Computed values

Ga3Sb2As (P3m1), +0.75% equibiaxial strain in (0001) by MACE-MPA-0 (machine-learned potential) → E(ε) − E(0) 1.056 meV per atom, average in-plane normal stress (+ tensile, − compressive) 0.803 GPa